Computed values

Rh(acac)3* ⟶ Rh(acac)2* + acac* over Rh(111) at a precoverage of 3.2 C₂H₅ nm⁻², 1.57 nm² cell, acac: acetylacetonate by r²SCAN+rVV10//rev-vdW-DF2 (remark: the same calculation in rev-vdW-DF2 missed its lab check on clean surfaces' barriers; the energy of spin polarization is rev-vdW-DF2's; DFT didn't follow the whole path; the slab's lower magnetic state isn't used; the clean surface's value is doubtful) → TS energy shift, covered minus clean surface, gas-referenced 1.49 eV
the reaction SiHCl3* → SiCl3* + H* on Si-terminated NbSi2(10-12) precovered with 5.2 I per nm², 1.53 nm² cell by rev-vdW-DF2 (remark: this method missed its lab check on clean surfaces' barriers; the clean surface's value is doubtful; it binds differently on the clean surface) → TS energy shift, covered minus clean surface, gas-referenced 0.63 eV
reaction Ir(C2H4)2(Cp)* → Ir(C2H4)(Cp)* + C2H4* on Ir(211) precovered with 7.7 O per nm², in-plane cell area 1.82 nm² by RPBE//rev-vdW-DF2 (remark: the clean surface was searched harder than the layer; it binds differently on the clean surface; the clean surface's value is doubtful) → TS energy shift, covered minus clean surface, gas-referenced 2.61 eV
reaction Sc(Cp)* → Sc(cyclo[CCHCHCHCH])* + H* on Al/Sc-terminated Al3Sc(111) precovered with 6.9 Sc per nm², in-plane cell area 1.16 nm² by optB88-vdW//rev-vdW-DF2 (remark: the same calculation in rev-vdW-DF2 missed its lab check on clean surfaces' barriers) → TS energy shift, covered minus clean surface, gas-referenced -1.52 eV
reaction MoH2Cp2* + H* → MoH2(Cp)* + CpH* on Mo(321) precovered with 10.8 H per nm², in-plane cell area 1.67 nm² by rev-vdW-DF2 (remark: this method missed its lab check on clean surfaces' barriers; a lower path, on which other bonds change too, may exist; only an estimate, as no saddle converged; the clean surface's cell may differ in width; the clean surface's value is doubtful) → TS energy shift, covered minus clean surface, gas-referenced 2.16 eV
the reaction Cu(hfac)2* → Cu(hfac)* + hfac* on Al-terminated θ-CuAl2(001) precovered with 21.9 Cu per nm², 1.83 nm² cell, hfac: hexafluoroacetylacetonate by RPBE//rev-vdW-DF2 (remark: the surface itself rearranges; counts from the reactant's rearranged layer; the layer is metastable; only an estimate, as no saddle converged; it binds differently on the clean surface) → TS energy shift, covered minus clean surface, gas-referenced 3.22 eV
reaction SiH4* → SiH3* + H* on Si-terminated PtSi(011) (axes b < a < c) precovered with 3.8 CH2CHCH2 per nm², in-plane cell area 1.58 nm² by RPBE//rev-vdW-DF2 (remark: the barrier may be too low, as DFT didn't follow the whole path; it binds differently on the clean surface) → TS energy shift, covered minus clean surface, gas-referenced 0.63 eV
the reaction Ru(C2H5)Cp(CO)2* → RuCp(CO)2* + C2H5* on Ru(10-15) precovered with 8.9 CO per nm², 1.69 nm² cell by rev-vdW-DF2 (remark: this method missed its lab check on clean surfaces' barriers; the barrier may be far too high, as the path may not begin at the reactant's lowest pose; it binds differently on the clean surface) → TS energy shift, covered minus clean surface, gas-referenced 1.07 eV